## N–O bond scission of NO* to N* + O* over Rh(100)
r2SCAN+rVV10//rev-vdW-DF2 results
remark: the same calculation in rev-vdW-DF2 missed its lab check
energy barrier for the surface reaction from the adsorbed initial state: 0.45 eV